Vanadium substituting for bismuth in rhombohedral bismuth telluride was studied in HSE06, where its shortest V–Te separation, defect charge 0 equals 2.81 Å, its V off-site displacement, q = 0 equals 0.29 Å, its shortest V–Te separation, defect charge -1 equals 2.88 Å and its V off-site displacement, q = -1 equals 0.24 Å.